{"compound": "vacuum-separated HfO₂ (001) slab containing 6 cation planes and constructed from the tetragonal structure (space group P42/nmc)", "system": "indexed on a 3.6 × 3.6 × 5.2 Å cell, with 2 × (O replaced by 2 F) on each face per 25 Å² cell", "method": "PBEsol on r²SCAN+rVV10 geometries", "remark": "not checked against measurements; it may have no barrier to the lower form; only metastable", "surface energy per unit area (mean of both faces, relative to the crystal and free HF and H2O at 0 K) [J/m²]": -0.75, "energy with respect to the bulk monoclinic (P21/c) phase and isolated HF and H₂O molecules at 0 K [meV per cation]": -64.0, "oxygen-to-fluorine substitution energy of the bare film per O replaced by 2 F (reactant HF, byproduct H₂O, negative if favorable) [eV]": -1.742, "absolute vacuum-level difference between the two surfaces [eV]": 0.00}
{"compound": "freestanding (100)-oriented ZrO₂ thin film 2 cation layers thick, cut from the ferroelectric orthorhombic Pca2_1 phase", "system": "polar axis c, with 2 H2O taken up on each face per 26 Å² cell", "method": "r²SCAN on r²SCAN+rVV10 geometries", "remark": "the same calculation in r2SCAN+rVV10 missed its lab check", "surface energy per unit area (mean of both faces, relative to the crystal and free H2O at 0 K) [J/m²]": -0.13}
{"compound": "isolated slab with 8 metal-atom layers built from bulk P21/c Hf₀.₅Zr₀.₅O₂ in the (1̄01) orientation", "system": "Hf and Zr in alternate planes, with 1 HF taken up on each face per 35 Å² cell", "method": "r²SCAN+rVV10", "remark": "not checked against measurements", "surface energy per unit area (mean of both faces, relative to the crystal and free HF at 0 K) [J/m²]": 0.60, "energy with respect to the bulk monoclinic (P21/c) phase and isolated HF at 0 K [meV per cation]": 164.6, "binding energy per adsorbed HF relative to the pristine film (negative for favorable binding) [eV]": -2.458}
{"compound": "anatase TiO₂ (110) (bulk I41/amd, free-standing slab, 10 cation layers)", "system": "bare", "method": "r²SCAN on r²SCAN+rVV10 geometries", "remark": "not checked against measurements", "surface energy per unit area (mean of both faces) [J/m²]": 1.32, "absolute vacuum-level difference between the two surfaces [eV]": 0.00}
{"compound": "TiSi (titanium silicide)", "space_group": "Pnma", "system": "(111) surface, outer planes as cut: Si/Ti/Ti/Si at depths of 0.0/0.3/0.5/0.8 Å, axes: 6.5 × 3.6 × 5.0 Å", "method": "rev-vdW-DF2", "remark": "not checked against measurements", "surface energy per unit area [J/m²]": 2.46}
{"compound": "Mo", "space_group": "Im-3m", "system": "(833) surface, unreconstructed, vicinal to (211)", "measured": "Mo (Im-3m): mean surface energy 1.96 J/m² (at melting point)", "method": "RPBE on rescaled PBEsol geometries", "remark": "not checked against measurements", "surface energy per unit area [J/m²]": 2.87}
{"compound": "RuSi (ruthenium silicide)", "space_group": "Pm3̄m", "system": "(100) surface, outer planes as cut: Si/Ru/Si/Ru at depths of 0.0/1.5/2.9/4.4 Å", "method": "r²SCAN+rVV10//rev-vdW-DF2", "remark": "not checked against measurements", "surface energy per unit area (at mid-range chemical potentials) [J/m²]": 3.43}